Heusler Co₂GeMn, (001) in-plane biaxial strain of +1.6% / TASK (remark: doubtful: the run may have ended in a false, metastable or unconverged electronic or spin state) / density of states within about 0.2 eV of the Fermi level 0.487 states/eV per atom / mean Fermi velocity 4.326 10⁵ m/s / spin polarisation near the Fermi level -3.26 % / largest spin moment on one atom 3.533 μB [observed: unstrained Co2GeMn (L21, Fm-3m): ordered moment 3.6 μB (for Mn)]